Calculations on a neutral platinum vacancy (site 3 of 5) in MnPt14Pd (space group #123) (32 atoms/cell) with r²SCAN yield an electronic DOS in a window of about ±0.4 eV centered on the Fermi energy of 1.254 states/eV per atom, a DOS spin polarization near EF of 3.44 %, a net magnetic moment of the simulation cell (spin only) of 11.04 μB and a maximum spin magnetic moment on a single atom of 4.201 μB.

Calculations on a neutral nickel vacancy in ZrNiInSe3 (space group #63) (36 atoms/cell) with r2SCAN+rVV10 yield an electronic DOS in a window of about ±0.4 eV centered on the Fermi energy of 0.487 states/eV per atom.

With optB88-vdW, we obtain for a Pt5Cu(110) slab (space group #12) (10.7 Å thick) (remark: doubtful: it includes the strain energy of another functional's geometry) a surface energy per unit area of 2.03 J/m2.

With PBEsol, we obtain for CoAg (space group #164) (remark: without LO-TO splitting) a top zone-centre optical mode of 296 cm⁻¹.

With HSE06, we obtain for a lithium dopant on an iridium site in CsCl-type IrAl (1 of 16 replaced) an energy of substitution of 1.02 eV.

Calculations on a neutral As vacancy (site 4 of 5) in In5GaNAs5 (space group P1) (24-atom cell) with r²SCAN (remark: doubtful) yield a net magnetic moment of the simulation cell (spin only) of 0.438 μB and a maximum spin magnetic moment on a single atom of 0.035 μB.

Calculations on Y substituting for La (next to 3 S and 3 Se) in La8AsSe4S3 (space group R-3m) (1 in 16) with PBEsol yield an electronic DOS in a window of about ±0.4 eV centered on the Fermi energy of 0.505 states/eV per atom.

Calculations on a ScAgSe2(001) slab (space group #19) (13.1 Å thick) with HSE06 yield an average nearest-neighbor distance ⟨dNN⟩ of 2.635 angstrom, a slab thickness d between the centres of the outermost atoms of 12.69 angstrom and a minimum distance between any two atoms of 2.507 angstrom.